First-principles data

## gas-phase ligand exchange between SiHCl3 and SiH3N(CH3)2 to form SiHCl2N(CH3)2 and SiH3Cl
transition-state theory with Eckart tunneling on CCSD(T)//ωB97X-D3(BJ) results
remark: not checked against measurements; part of the path wasn't followed, so the barrier may be higher
base-10 logarithm of the limiting high-pressure rate constant k∞ in cm³ molecule⁻¹ s⁻¹ at 100 °C: -23.9
base-10 logarithm of the limiting high-pressure rate constant k∞ in cm³ molecule⁻¹ s⁻¹ at 200 °C: -22.3
base-10 logarithm of the limiting high-pressure rate constant k∞ in cm³ molecule⁻¹ s⁻¹ at 300 °C: -21.1
base-10 logarithm of the limiting high-pressure rate constant k∞ in cm³ molecule⁻¹ s⁻¹ at 400 °C: -20.3

## adatom of H on free-standing puckered monolayer GeSe
rev-vdW-DF2 results
remark: its spin or shape changed in this method; such values missed their lab check
(−/+) CTL above the VBM: 0.60 eV
(−/+) CTL below the CBM: 0.58 eV
(+1/-1) transition level referenced to vacuum: -4.11 eV

## Co in P63/mmc, B migration by the interstitial mechanism, ferromagnetic
RPBE results
remark: this method missed its lab check on diffusivities
activation energy for migration in the (001) plane neglecting zero-point energy: 0.90 eV
zero-point-corrected activation energy for migration in the (001) plane: 0.86 eV

## bare Cu(111) slab, reaction BuNH2 → C4H10N* + H* (by C-H scission; BuNH2 = butylamine), cell footprint 0.88 nm²
RPBE//r2SCAN+rVV10 results
remark: r2SCAN+rVV10 missed its lab check on barriers
ETS − EIS, with the adsorbed state as initial state (IS): 1.24 eV
apparent activation energy relative to the separated reactants: 1.31 eV